DFT results

* MgLaAuGa (F-43m): r²SCAN Fermi-surface average of vF 7.061 10⁵ m/s
* Sr2OI2 (Ibam), (100) biaxial strain, ε∥ = +2%, ε⊥ = 0: HSE calculated Eg^dir 4.334 eV
* HfNbRu2N4 (P3m1): GGA-PBEsol lowest zone-center optical phonon frequency (negative if imaginary) 31.73 cm^-1
* SrLa2SnO6 (R3): r²SCAN ΔHf -3.01 eV per atom
* LaTiN2 (R-3m): WC density of states within about 0.2 eV of the Fermi energy 0.315 states/eV per atom, Fermi-surface average of vF 6.098 10⁵ m/s
* ordered BeCdZn0.5Hg0.5S3 (Cm), shear strain of +1.5% between the [100] and [010] directions: GGA-PBEsol E_strained − E_unstrained 0.249 meV atom⁻¹, τ_shear 0.264 GPa
* Ca3Ag2 (P-3m1): PET-MAD-S 1.6 (machine-learned potential) c44 18.20 GPa, isotropic Poisson ratio (VRH) 0.311, longitudinal wave velocity of the polycrystalline aggregate 3.682 km/s, polycrystalline shear wave velocity 1.927 km/s, Debye temperature derived from elastic moduli 207.2 K
* NiSn (P213): optB88-vdW density of states within about 0.2 eV of the Fermi energy 0.495 states/eV per atom
* CaMgAg (I4mm): r²SCAN (remark: doubtful) density of states within about 0.2 eV of the Fermi energy 0.494 states/eV per atom
* ordered Mo0.375W0.625 (Cmmm): SCAN average volume per atom 15.5 Å^3/atom
* SnTiS2Se2 (P3m1), at 6 GPa: rVV10 calculated VBM–CBM gap 0.00 eV
* Ag2HgSiS2Se2 (C2): HSE lowest zone-center optical phonon frequency (negative if imaginary) 27.29 cm^-1